Task: estimate the PBE0-D3(BJ)//ωB97X-D3(BJ) result for gaseous AlMe2(GeH3) (name: (germyl)dimethylaluminium) (remark: not checked against measurements).
Answer: VIE 8.98 eV, adiabatic ionisation energy 8.17 eV, adiabatic electron affinity (AEA) 0.59 eV and vertical detachment energy of the anion 1.33 eV

Q: What does PBE0-D3(BJ)//ωB97X-D3(BJ) give for gaseous AlMe2(CH2tBu) (name: dimethyl(neopentyl)aluminium)?
A: The VIE is 8.83 eV and the adiabatic ionisation energy is 7.98 eV.

Q: What does PBE0-D3(BJ)//ωB97X-D3(BJ) give for gaseous Ta(NtBu)H (name: (tert-butylimido)hydridotantalum) (remark: not checked against measurements; a ground state's spin is unsure; lacks the spin-orbit correction)?
A: The VIE is 6.58 eV, the adiabatic ionisation energy is 6.48 eV, the vertical electron affinity is 0.81 eV and the adiabatic electron affinity (AEA) is 0.87 eV.

Task: estimate the ωB97M-V//ωB97X-D3(BJ) result for gaseous Mo(NMe2)4 (name: tetrakis(dimethylamido)molybdenum) (remark: not checked against measurements; far from the other functionals).
Answer: VIE 5.42 eV

Task: estimate the PBE0-D3(BJ)//ωB97X-D3(BJ) result for gaseous SiMe(NMe2)2 (name: bis(dimethylamido)(methyl)silicon) (remark: not checked against measurements).
Answer: VIE 6.38 eV, adiabatic ionisation energy 5.20 eV, vertical electron affinity 0.06 eV, adiabatic electron affinity (AEA) 0.79 eV and vertical detachment energy of the anion 1.39 eV

Q: What does ωB97M-V//ωB97X-D3(BJ) give for gaseous Nb(NEt2) (name: (diethylamido)niobium) (remark: not checked against measurements)?
A: The VIE is 5.92 eV, the IP_ad (cation rearranges during geometry optimization) is 5.56 eV, the vertical electron affinity is 0.50 eV, the adiabatic electron affinity (AEA) is 0.60 eV and the vertical detachment energy of the anion is 0.61 eV.

Task: estimate the PBE0-D3(BJ)//ωB97X-D3(BJ) result for gaseous Ru(NH2)2 (name: diamidoruthenium) (remark: not checked against measurements; a ground state's spin is unsure).
Answer: VIE 7.50 eV, adiabatic ionisation energy 7.28 eV and vertical electron affinity 0.53 eV

Task: estimate the ωB97M-V//ωB97X-D3(BJ) result for gaseous IrHF3 (name: trifluorohydridoiridium) (remark: not checked against measurements; spin-contaminated).
Answer: VIE 10.96 eV

Q: What does ωB97M-V//ωB97X-D3(BJ) give for gaseous HfMe2 (name: dimethylhafnium) (remark: not checked against measurements; the spin-orbit correction may lower a closed shell slightly too much)?
A: The VIE is 6.67 eV, the adiabatic ionisation energy is 6.45 eV, the vertical electron affinity is 0.25 eV and the adiabatic electron affinity (AEA) is 0.32 eV.

Task: estimate the B2GP-PLYP-D3(BJ)//ωB97X-D3(BJ) result for gaseous Mo(iPr)F5 (name: pentafluoro(isopropyl)molybdenum) (remark: not checked against measurements).
Answer: VIE 10.57 eV, vertical electron affinity 2.74 eV, adiabatic electron affinity (AEA) 3.33 eV and vertical detachment energy of the anion 3.82 eV

Task: estimate the CCSD(T)//ωB97X-D3(BJ) result for gaseous TeCl(NEtMe) (name: chloro(ethylmethylamido)tellurium) (remark: not checked against measurements).
Answer: VIE 8.23 eV, vertical electron affinity 0.17 eV, adiabatic electron affinity (AEA) 1.46 eV and vertical detachment energy of the anion 2.83 eV

Q: What does ωB97M-V//ωB97X-D3(BJ) give for gaseous GeMe3(NHtBu) (name: (tert-butylamino)trimethylgermane) (remark: not checked against measurements)?
A: The VIE is 8.08 eV and the adiabatic ionisation energy is 7.53 eV.

Task: estimate the ωB97M-V//ωB97X-D3(BJ) result for gaseous ClF (name: chlorine monofluoride) (remark: not checked against measurements).
Answer: VIE 12.66 eV, adiabatic ionisation energy 12.51 eV, vertical electron affinity 0.38 eV and adiabatic electron affinity (AEA) 2.36 eV

Q: What does ωB97M-V//ωB97X-D3(BJ) give for gaseous PdCl2(PMe3) (name: dichloro(trimethylphosphine)palladium) (remark: not checked against measurements)?
A: The VIE is 8.87 eV, the adiabatic ionisation energy is 8.67 eV, the vertical electron affinity is 1.41 eV, the adiabatic electron affinity (AEA) is 2.05 eV and the vertical detachment energy of the anion is 2.58 eV.

Q: What does r2SCAN-D4//ωB97X-D3(BJ) give for gaseous AlH2(NH2) (name: amidodihydridoaluminium) (remark: this method's mean absolute error is over its lab check's limit)?
A: The VIE is 10.01 eV.

Task: estimate the CCSD(T)//ωB97X-D3(BJ) result for gaseous Mo(OMe) (name: methoxomolybdenum) (remark: not checked against measurements).
Answer: VIE 7.38 eV, adiabatic ionisation energy 7.10 eV, vertical electron affinity 0.74 eV, adiabatic electron affinity (AEA) 0.80 eV and vertical detachment energy of the anion 0.81 eV

Q: What does r2SCAN-D4//ωB97X-D3(BJ) give for gaseous Si(OMe)3(OiPr) (name: isopropoxytrimethoxysilane) (remark: not checked against measurements)?
A: The VIE is 9.19 eV and the adiabatic ionisation energy is 8.87 eV.

Task: estimate the CCSD(T)//ωB97X-D3(BJ) result for gaseous PbMe (name: methyllead) (remark: not checked against measurements).
Answer: VIE 6.76 eV, adiabatic ionisation energy 6.76 eV, vertical electron affinity 0.63 eV, adiabatic electron affinity (AEA) 0.67 eV and vertical detachment energy of the anion 0.69 eV

Task: estimate the CCSD(T)//ωB97X-D3(BJ) result for gaseous GeMe2(SiH3) (name: dimethyl(silyl)germanium) (remark: not checked against measurements).
Answer: VIE 7.37 eV, adiabatic ionisation energy 6.54 eV, vertical electron affinity 0.91 eV, adiabatic electron affinity (AEA) 1.66 eV and vertical detachment energy of the anion 2.27 eV

Q: What does r2SCAN-D4//ωB97X-D3(BJ) give for gaseous SiH3(StBu) (name: (tert-butanethiolato)silane) (remark: not checked against measurements)?
A: The VIE is 8.70 eV and the adiabatic ionisation energy is 8.45 eV.

Q: What does ωB97M-V//ωB97X-D3(BJ) give for gaseous MoBr(CO) (name: bromo(carbonyl)molybdenum) (remark: not checked against measurements)?
A: The VIE is 8.25 eV, the adiabatic ionisation energy is 7.89 eV, the vertical electron affinity is 1.11 eV, the adiabatic electron affinity (AEA) is 1.39 eV and the vertical detachment energy of the anion is 1.73 eV.

Q: What does B2GP-PLYP-D3(BJ)//ωB97X-D3(BJ) give for gaseous TaClBr (name: bromochlorotantalum) (remark: not checked against measurements; a ground state's spin is unsure)?
A: The VIE is 7.89 eV, the adiabatic ionisation energy is 7.60 eV, the vertical electron affinity is 1.56 eV, the adiabatic electron affinity (AEA) is 1.59 eV and the vertical detachment energy of the anion is 1.64 eV.

Task: estimate the CCSD(T)//ωB97X-D3(BJ) result for gaseous Ta(NH2)4 (name: tetraamidotantalum) (remark: not checked against measurements).
Answer: VIE 5.63 eV and adiabatic ionisation energy 5.02 eV

Q: What does CCSD(T)//ωB97X-D3(BJ) give for gaseous TaO2Cl (name: chlorodioxotantalum) (remark: not checked against measurements)?
A: The VIE is 10.87 eV, the adiabatic ionisation energy is 10.55 eV, the vertical electron affinity is 2.59 eV, the adiabatic electron affinity (AEA) is 2.76 eV and the vertical detachment energy of the anion is 2.91 eV.